Calculated properties

crystal, symmetry, system, method, remark, result, lab value
AgCdSb, F-43m, -, PBEsol, -, ξ_clean 710 nm; λ × mean-squared phonon energy 41 meV²; Fermi-surface variation of the superconducting energy gap Δ 42 %; London magnetic penetration depth of the defect-free crystal 47 nm; logarithmic average phonon frequency ω_log 5.1 meV, -
barium copper rhodium nitride Ba2CuRhN2, #47, -, PBEsol, -, calculated VBM–CBM gap 0.00 eV, -
Sc3Mg5 intermetallic, #229, -, isotropic Eliashberg theory in PBEsol, -, superconducting Tc within the isotropic approximation to Eliashberg theory 0.0 K, -
strontium platinum germanide SrPt2Ge2, #129, -, "r2SCAN+rVV10, for the best-conducting or the mean polarisation", above a zero of ε1 at 3.51 eV that is too damped to count, ħω_p of the lowest plasmon (most conductive polarisation or polarisation average) 14.51 eV, -
indium zirconium sulfide InZrS2, #166, -, PBE, -, theoretical density 4.69 g/cc; energy relative to competing phases 40 meV atom⁻¹; cohesive energy Ec 4.79 eV/atom; Fermi-level density of states 0.52 per eV per atom, -
K2O, Pnma, -, HSE06, -, calculated Eg^dir 3.67 eV, -
barium yttrium silver telluride BaYAgTe3, #63, "gap: HSE06, wavelength: 589, thickness: 500", "r2SCAN with spin-orbit coupling, by independent particles and with the shift to HSE06's gap", rough, linear absorption coefficient at a wavelength of 589 nm including spin-orbit effects 1.70 per μm, -
rubidium niobium sulfide RbNbS3, #36, -, r2SCAN+rVV10, -, energy relative to competing phases 5 meV atom⁻¹, -
TbNi2Sb2, P4/nmm, -, r2SCAN, -, heat of formation -0.61 eV/atom, -
Ba2HfSnO6, Fm-3m, -, HSE06, -, calculated Eg^dir 5.91 eV; calculated Eg (with SOC) 5.91 eV; theoretical density 7.78 g/cc; energy relative to competing phases -8 meV atom⁻¹, -
francium actinium hafnium oxide FrAcHf2O6, #31, temperature: 300, Boltzmann equation in r2SCAN, -, "mean phonon thermal conductivity at room temperature calculated with the r2SCAN functional 1.58 W/(m·K); lattice contribution to the thermal conductivity along the least conducting axis at room temperature, calculated by solving the BTE with the r²SCAN functional 1.52 W/(m·K); κL anisotropy (max/min) at room temperature from the r²SCAN phonon BTE 1.10; mean ratio of phonon line width to phonon frequency at room temperature (DFT-BTE, r2SCAN) 5.5 %; relative coherence contribution to the lattice thermal conductivity at room temperature (BTE, r2SCAN) 29 %", -
AlB2-type titanium diboride, -, -, PBEsol, -, phonon-limited resistivity along the most conductive direction at room temperature 5.92 μΩ cm; ratio of the resistivity along the least conductive direction to that along the most conductive 1.26; Ziman resistivity ρe-ph at T = 77 K 0.18 μΩ cm; temperature coefficient of the phonon-limited resistivity at room temperature 0.56 % per K; electron momentum relaxation time at room temperature (Drude model) 58.3 fs; Drude plasma frequency ωp from PBEsol 3.63 eV, -
NaH, P63/mmc, -, r2SCAN, -, heat of formation -0.23 eV/atom, "NaH (Fm-3m): formation enthalpy = -56 kJ/mol, or -0.29 eV/atom (298 K, calorimetry)"
molybdenum beryllium carbide Mo2Be2C3, #194, -, r2SCAN, -, heat of formation -0.21 eV/atom, -
Li2BC, R3m, -, isotropic Eliashberg theory in PBEsol, -, superconducting Tc within the isotropic approximation to Eliashberg theory 0.0 K, -
barium aluminum phosphide BaAl2P2, #194, -, r2SCAN+rVV10, -, net magnetization 0.00 Bohr magnetons per atom, -